Calculations on the etch step (*N)2(*NH)SiCl + H2O(g) → (*N)2SiCl(OH)···*NH2 (H2O adding across the Si-N back bond (to *NH)) on β-Si3N4(0001) with 6.0 × 10¹⁴ NH2/cm² and 6.0 × 10¹⁴ NH/cm² (1.50 nm² cell) with HSE06-D3(BJ)//r2SCAN+rVV10 with a CCSD(T) cluster correction (remark: r2SCAN+rVV10 missed its lab check on barriers) yield an activation barrier relative to the adsorbed reactants of 2.04 eV and a ΔETS vs. isolated reactants of 1.64 eV.
Calculations on the reaction SiH4(g) → SiH3* + H* (dissociative adsorption) at the two atoms of one dimer (bare Si and bare Si) on clean silicon (001) 2×1 surface with one gallium atom just beneath the site (2.36 nm² cell) with HSE06-D3(BJ)//r2SCAN+rVV10 (remark: r2SCAN+rVV10 missed its lab check on barriers) yield an activation barrier relative to the adsorbed state of 0.30 eV, an energy of the transition state above the separated reactants of -0.20 eV and a reverse barrier of 2.10 eV.
With r2SCAN+rVV10, we obtain for the reaction O-ZnEt* + H2O → O-Zn(OH)* + C2H6 (co-reactant's ligand exchange; following O-H* + ZnEt2 → O-ZnEt* + C2H6; the grafted Zn is bonded to one O and one OH of the surface) on wurtzite-phase ZnO(0001) ALD starting surface with 5.6 bridging hydroxyls (OH) per nm² (1.08 nm² cell) (remark: this method missed its lab check on barriers; the barrier may be largely the molecule's release from another site; the polar slab has an unscreened field) an activation barrier relative to the adsorbed state of 1.07 eV, an energy of the transition state above the separated reactants of -0.17 eV and a backward barrier from the adsorbed products of 1.21 eV.
Calculations on the reaction SiH4(g) + Cl* → SiH3* + HCl(g) (exchange with a surface group; the two bonds swap partners) at a surface Ge atom on chlorine-terminated Ge(111) surface (1.25 nm² cell) with HSE06-D3(BJ)//r2SCAN+rVV10 with a CCSD(T) cluster correction (remark: not checked against measurements) yield an activation barrier relative to the adsorbed state of 2.65 eV, an energy of the transition state above the separated reactants of 2.48 eV, a backward barrier from the adsorbed products of 2.61 eV and an energetic span of the reaction path, desorption included (largest rise from any state to a later one) of 2.65 eV.
Calculations on the reaction AsH3(g) + CH3* → AsH2* + CH4(g) (exchange with a surface group; the molecule's H atom bonds to the surface group's C atom, and the rest of the molecule stays on the surface) at a surface Ga atom on otherwise clean GaAs(111)A-2×2 (a neighbouring As bears H, 1.66 nm² cell) with ωB97M-V//r2SCAN+rVV10 (remark: not checked against measurements) yield an activation barrier relative to the adsorbed state of 1.25 eV, an energy of the transition state above the separated reactants of 0.74 eV and a backward barrier from the adsorbed products of 1.84 eV.
Calculations on the reaction Si2H6(g) → Si2H5* + H* (dissociative adsorption; Si2H5 goes to the C atom and H to the Si atom) at the two atoms of one dimer (bare Si and bare C) on clean Si(001) 2×1 (2.36 nm² cell) with HSE06-D3(BJ)//r2SCAN+rVV10 (remark: r2SCAN+rVV10 missed its lab check on barriers) yield an activation barrier relative to the adsorbed state of 0.05 eV, an energy of the transition state above the separated reactants of -0.64 eV, a reverse barrier of 2.11 eV and an overall kinetic barrier (largest cumulative energy climb between any state and a later one) of 0.05 eV.
Calculations on the etch step (*O)2SiF2 + H2O(g) → (*O)SiF2(OH) + *OH (H2O breaking the Si-O back bond; once the site has reacted with 1 HF) on amorphous SiO2 (4.1 OH/nm²) (at a site where one Si atom starts bonded to F at 1.57, F at 1.57, O at 1.61, O at 1.61 Å, 1.45 nm² cell) with rev-vdW-DF2//r2SCAN+rVV10 (remark: r2SCAN+rVV10 missed its lab check on barriers; a higher saddle may lie on the way; one patch of a glass that a learned potential made; one site of one small amorphous model; the surface is metastable, as it has a lower form) yield an activation barrier relative to the adsorbed state of 1.55 eV, a ΔETS (relative to the separated reactants) of 0.80 eV and a reverse barrier of 1.16 eV.
With ωB97M-V//r2SCAN+rVV10, we obtain for the reaction Mg(C5H5)2(g) → MgC5H5* + C5H5* (dissociative adsorption; MgC5H5 goes to the P atom and C5H5 to the Ga atom) at two bonded surface atoms (bare Ga and bare P) on bare GaP(110) surface (1.25 nm² cell) (remark: r2SCAN+rVV10 missed its lab check on barriers; the saddle covers only part of the step) an activation barrier relative to the adsorbed state of 1.29 eV, an energy of the transition state above the separated reactants of 0.01 eV, a reverse barrier of 0.70 eV and an overall kinetic barrier (largest cumulative energy climb between any state and a later one) of 1.29 eV.
Calculations on the reaction Si-H* + AlEt3 → Si-AlEt2* + C2H6 (ligand exchange on a hydrogen-ended surface) on H-saturated Si(100)-(2×1) dimer surface, one H per dimer atom (1.18 nm² cell) with HSE06-D3(BJ)//r2SCAN+rVV10 (remark: not checked against measurements) yield an activation barrier relative to the adsorbed state of 0.83 eV, an energy of the transition state above the separated reactants of -0.01 eV, a backward barrier from the adsorbed products of 1.38 eV and an energetic span of the reaction path, desorption included (largest rise from any state to a later one) of 0.83 eV.
Calculations on the reaction O-H* + O-BCl2* → (O)2BCl* + HCl (later ligand exchange; following O-H* + BCl3 → O-BCl2* + HCl; the grafted B is bonded to one O of the surface) on hydroxylated α-Al2O3(0001) with 15.3 bridging OH/nm² (1.37 nm² cell) with rev-vdW-DF2//r2SCAN+rVV10 (remark: r2SCAN+rVV10 missed its lab check on barriers) yield an energy barrier of 0.43 eV, a backward barrier from the adsorbed products of 0.85 eV and an energetic span of the reaction path, desorption included (largest rise from any state to a later one) of 0.59 eV.
With ωB97M-V//r2SCAN+rVV10, we obtain for the reaction BuPO3H2 → O2P(OH)Bu* + H* (by O-H scission; BuPO3H2 = butylphosphonic acid) on OH-terminated amorphous TiO2 (4.1 OH nm⁻²) (1.46 nm² cell) (remark: r2SCAN+rVV10 missed its lab check on barriers; one patch of a glass that a learned potential made) an activation energy from the adsorbed state of 0.42 eV and a saddle-point energy relative to the isolated reactants of -1.76 eV.
With r2SCAN+rVV10, we obtain for the reaction SiH3CH3(g) + H* → SiH2CH3* + H2(g) (exchange with a surface group; the two bonds swap partners) at a surface Ge atom next to Ge on H-saturated Si(001)-(2×1) surface (2.36 nm² cell) (remark: not checked against measurements) an energy barrier relative to the adsorbed reactants of 2.04 eV, a ΔETS (vs. separated reactants) of 1.80 eV, a backward activation energy from the adsorbed product complex of 2.15 eV and an overall barrier for reaction and desorption, taken as the largest uphill energy difference from any earlier to any later state of 2.04 eV.
With RPBE//r2SCAN+rVV10, we obtain for the reaction O-H* + ZnEt2 → O-ZnEt* + C2H6 (first ligand exchange) on hydroxylated monoclinic HfO2(001) surface with a bridging OH density of 7.6 nm⁻² (1.06 nm² cell) (remark: r2SCAN+rVV10 missed its lab check on barriers) an activation barrier relative to the adsorbed state of 0.43 eV, an energy of the transition state above the separated reactants of 0.97 eV, a backward barrier from the adsorbed products of 1.97 eV and an energetic span of the reaction path, desorption included (largest rise from any state to a later one) of 0.97 eV.
Calculations on the reaction MoF6 → MoF5* + F* (with one of the surface's O pulled off it and onto the Mo in the product's settled form) on amorphous Ta2O5 with 4.7 OH per nm² (1.27 nm² cell) with rev-vdW-DF2//r2SCAN+rVV10 (remark: r2SCAN+rVV10 missed its lab check on barriers; includes a surface proton's move; one patch of a glass that a learned potential made; the slab has a lower form) yield an activation energy from the adsorbed state of 0.61 eV.
With rev-vdW-DF2//r2SCAN+rVV10, we obtain for the reaction SiH2Cl2(g) → SiH2Cl* + Cl* (dissociative adsorption) at the two atoms of one dimer (bare Si and bare Si) on H-passivated Si(001)-2×1, except at the reaction site, with a single Sn atom in the closest non-bonded top-layer site of the same type (2.36 nm² cell) (remark: r2SCAN+rVV10 missed its lab check on barriers) an activation barrier relative to the adsorbed state of 0.08 eV, an energy of the transition state above the separated reactants of -0.32 eV, a reverse barrier of 1.92 eV and an overall kinetic barrier (largest cumulative energy climb between any state and a later one) of 0.08 eV.
With RPBE//r2SCAN+rVV10, we obtain for the reaction PhSH → SPh* + H* (by S-H scission, with the H going to the surface's N; PhSH = benzenethiol) on clean (100)-oriented TiN surface (1.16 nm² cell) (remark: r2SCAN+rVV10 missed its lab check on barriers) an activation energy from the adsorbed state of 0.20 eV and a saddle-point energy relative to the isolated reactants of 0.51 eV.